First-principles data

PBEsol (partly with r2SCAN force constants) + T-matrix and Boltzmann transport predicts that Ga on C's site in 4H-SiC (P63mc) (4H polytype, hexagonal (h) C site, charge -1, no free-carrier scattering, 1e20 defects/cm³) (remark: the same calculation in r2SCAN missed its lab check on dopants that give free carriers; the defect's scattering is probably a little low) has an average inverse relaxation time for phonon-defect scattering at 2 THz of 0.78 ns⁻¹, an average inverse relaxation time for phonon-defect scattering at 3 THz of 7.3 ns⁻¹, an average inverse relaxation time for phonon-defect scattering at 4 THz of 110 ns⁻¹, an average inverse relaxation time for phonon-defect scattering at 6 THz of 97 ns⁻¹, an average inverse relaxation time for phonon-defect scattering at 8 THz of 130 ns⁻¹ and an average inverse relaxation time for phonon-defect scattering at 12 THz of 120 ns⁻¹.
r2SCAN + T-matrix and Boltzmann transport predicts that a Cu substitutional (Cu<sub>C</sub>) in cubic diamond (carbon) (neutral, 3 unpaired electrons, 1e20 defects/cm³) (remark: this method missed its lab check; leaves out scattering by the defect's spin or reorientation) has an average inverse relaxation time for phonon-defect scattering at 4 THz of 1.9 ns⁻¹, an average inverse relaxation time for phonon-defect scattering at 6 THz of 61 ns⁻¹, an average inverse relaxation time for phonon-defect scattering at 8 THz of 390 ns⁻¹, an average inverse relaxation time for phonon-defect scattering at 12 THz of 53 ns⁻¹, an average inverse relaxation time for phonon-defect scattering at 16 THz of 95 ns⁻¹ and an average inverse relaxation time for phonon-defect scattering at 24 THz of 110 ns⁻¹.
r2SCAN + T-matrix and Boltzmann transport predicts that a P substitutional on Ga (P<sub>Ga</sub>) in β-gallia (C2/m) (tetrahedral Ga site, charge +2, no free-carrier scattering, 1e20 defects/cm³) (remark: this method missed its lab check on dopants that give free carriers; the defect's scattering is probably a little low) has an average inverse relaxation time for phonon-defect scattering at 1.5 THz of 2.9 ns⁻¹, an average inverse relaxation time for phonon-defect scattering at 2 THz of 13 ns⁻¹, an average inverse relaxation time for phonon-defect scattering at 3 THz of 69 ns⁻¹, an average inverse relaxation time for phonon-defect scattering at 4 THz of 95 ns⁻¹ and an average inverse relaxation time for phonon-defect scattering at 6 THz of 100 ns⁻¹.
HSE06 (partly with r2SCAN force constants) + T-matrix and Boltzmann transport predicts that the Si interstitial (Si<sub>i</sub>) in cubic gallium monoarsenide (charge +2, no free-carrier scattering, 1e20 defects/cm³) (remark: the same calculation in r2SCAN missed its lab check on dopants that give free carriers; the defect's scattering is probably a little low; from a small supercell, whose images affect the defect strongly) has an average inverse relaxation time for phonon-defect scattering at 0.5 THz of 0.0082 ns⁻¹, an average inverse relaxation time for phonon-defect scattering at 1 THz of 0.18 ns⁻¹, an average inverse relaxation time for phonon-defect scattering at 1.5 THz of 2.2 ns⁻¹, an average inverse relaxation time for phonon-defect scattering at 2 THz of 29 ns⁻¹, an average inverse relaxation time for phonon-defect scattering at 3 THz of 74 ns⁻¹ and an average inverse relaxation time for phonon-defect scattering at 4 THz of 270 ns⁻¹.